Computed values

Crystal	System	Functional	Remark	I_IR per cell (E ⊥ surface) [km/mol]
(101)-oriented alpha-cristobalite SiO₂ with 4.9 Q3 Si-OH surface sites per nm²	band of the rock of CH3 bonded to Al (mixed with the motion of the slab's own bonds; the higher in wavenumber of 2 such; 2 modes per cell) at the reacting site after the step Hf-O-H* + AlMe3 → Hf-O-AlMe2* + CH4 (earlier: HfCl4 binds at O-H and loses Cl as HCl, then H2O replaces the grafted group's Cl with OH, releasing HCl (three times)), cell covering 1.6 square nanometres	rev-vdW-DF2	not checked against measurements; the product may have lower forms; less sure, as it couples to atoms that were held	47